formula, space group, method, result
SnY₃N, "Pm-3m, #221", PBEsol, GH 65.53 GPa; E_VRH 160.6 GPa; C11 193.8 GPa; C12 49.06 GPa; C44 61.32 GPa; polycrystalline Poisson's ratio ν (Hill average) 0.225
ZnHg2STe2, P3m1, SG4, GH 13.45 GPa; E_VRH 36.76 GPa; C11 61.23 GPa; C12 35.22 GPa; C13 34.57 GPa; C33 86.14 GPa
LuKS₂, "R-3m, #166", CHGNet 0.3.0 (machine-learned potential), GH 16.82 GPa; E_VRH 44.21 GPa; C11 65.98 GPa; C12 26.23 GPa; C13 28.70 GPa; C33 57.98 GPa
ordered Ba₃Si₀.₅Ge₀.₅O, "P4/mmm, #123", r2SCAN, GH 27.96 GPa; E_VRH 68.88 GPa; C11 84.35 GPa; C12 21.80 GPa; C13 22.01 GPa; C33 84.49 GPa
Al₃MnNiPtZr₃, "P-6, #174", PBEsol, GH 66.09 GPa; E_VRH 173.4 GPa; C11 238.4 GPa; C12 94.44 GPa; C13 132.4 GPa; C33 187.2 GPa
AuLuO₂, "R-3m, #166", SevenNet-l3i5 (machine-learned potential), GH 28.45 GPa; E_VRH 79.16 GPa; C11 165.1 GPa; C12 70.84 GPa; C13 100.3 GPa; C33 263.1 GPa
Al₂Cd₄Y₃, "C2/m, #12", PET-OMat-S (machine-learned potential), GH 39.03 GPa; E_VRH 96.94 GPa; polycrystalline Poisson's ratio ν (Hill average) 0.242; longitudinal wave velocity of the polycrystalline aggregate 4.367 km s⁻¹; polycrystalline transverse sound velocity 2.549 km s⁻¹; Debye temperature derived from elastic moduli 293.2 K
Sc5GeS4, I4/m, SevenNet-l3i5 (machine-learned potential), GH 41.85 GPa; E_VRH 109.0 GPa; C11 162.7 GPa; C12 65.61 GPa; C13 53.59 GPa; C33 159.1 GPa